At the HISS level, Mg on Ga's site next to a vacancy of Ga in β-Ga2O3 (space group C2/m) (on the Ga site with 4 O neighbours at a mean 1.84 Å and the Ga site with 6 O neighbours at a mean 2.00 Å, net spin 2 μB at charge -2 and 1 μB at charge -3, in a metastable form at charge -3) (remark: the pair isn't bound at some charges; its two charges lie on unlike sites; such values missed their lab check) shows a relaxation energy (charge -2, from the geometry of charge -3) of 1.40 eV, a Huang Rhys factor (charge -2, from the geometry of charge -3) of 33, an effective phonon energy (charge -2, along the -2/-3 configuration coordinate) of 38 meV, a relaxation energy (charge -3, from the geometry of charge -2) of 1.43 eV, a Huang Rhys factor (charge -3, from the geometry of charge -2) of 31 and an effective phonon energy (charge -3, along the -2/-3 configuration coordinate) of 41 meV.